{"compound": "TaSi₂C₃", "space_group": "P3m1", "system": "+1% uniaxial deformation along [0001]", "method": "DFT-PBEsol", "density of states within about 0.2 eV of the Fermi energy [states/eV per atom]": 0.418, "energy difference ΔE with respect to the unstrained lattice [meV/atom]": 1.468, "σ (uniaxial, tension positive) [GPa]": 3.936}
{"compound": "Fe₃Al₂Ge", "space_group": "P3̄m1", "system": "same cell size and shape as Fe₃Al₂Si", "method": "LDA (VWN)", "total magnetic moment per atom [μB per atom]": 0.1}